Zr2AsTe2 [R-3m] | phonons alone in PBEsol, at 300 K | 300 K mean free path of conduction electrons 5.6 nm
YSiH [Cmcm] | phonons alone in PBEsol, at 300 K | 300 K mean free path of conduction electrons 19.4 nm
Li2AuSn [F-43m] | phonons alone in PBEsol, at 300 K | 300 K mean free path of conduction electrons 12.2 nm
TiAsTe [Immm] | phonons alone in r2SCAN, at 300 K | 300 K mean free path of conduction electrons 22.1 nm
Sc2RhPd [Fm-3m] | phonons alone in PBEsol, at 300 K | 300 K mean free path of conduction electrons 13.8 nm
SrAuSi [P-6m2] | phonons alone in PBEsol, at 300 K | 300 K mean free path of conduction electrons 6.2 nm
LuCd2 [P6/mmm] | phonons alone in PBEsol, at 300 K | 300 K mean free path of conduction electrons 7.5 nm
Li5Si [P6/mmm] | phonons alone in PBEsol, at 300 K | 300 K mean free path of conduction electrons 4.9 nm
La3Al [Pm-3m] | phonons alone in PBEsol, at 300 K | 300 K mean free path of conduction electrons 1.5 nm
CrB-type ThRu | phonons alone in PBEsol, at 300 K | 300 K mean free path of conduction electrons 6.8 nm
Ca4Cd3H [I-4m2] | phonons alone in PBEsol, at 300 K | 300 K mean free path of conduction electrons 8.4 nm
ScH [P-3m1] | phonons alone in PBEsol, at 300 K | 300 K mean free path of conduction electrons 6.8 nm